First-principles data

compound; case; functional; shortest Co-Si distance [Å]; Bader charge of the Co solute [e]; expansion normal to the boundary, relative to the clean one [Å]
Co on Ti sites of the (101) twin boundary in the C54 polymorph of TiSi₂; 1.24 solute atoms per nm², with a the shortest axis and c the longest; DFT (r2SCAN); 2.36; -0.26; -0.03